Computed values

| compound | system | method | bond length from Ge to the ligand's O [Å] | shortest bond length from Ge to hydroxide [Å] | longest bond length from Ge to hydroxide [Å] |
|---|---|---|---|---|---|
| [Ge(HO2)(OH)5]²⁻ dissolved in water | octahedral, singlet, ligand bound by 1 O, protonated at O; ligand, in any protonation state: peroxide | B3LYP-D4/C-PCM with no outer waters | 1.984 | 1.893 | 1.945 |